Simulation summary

| compound | symmetry | functional | G$_{H}$ [GPa] | Young's modulus (Voigt–Reuss–Hill average) [GPa] | elastic stiffness c11 [GPa] | elastic stiffness c12 [GPa] | elastic stiffness c13 [GPa] | elastic stiffness c33 [GPa] |
|---|---|---|---|---|---|---|---|---|
| tetragonal Ti$_{2}$WB$_{2}$ | P4/mbm, no. 127 | PET-OMat-S (machine-learned potential) | 160.3 | 390.6 | 461.7 | 108.2 | 139.9 | 384.6 |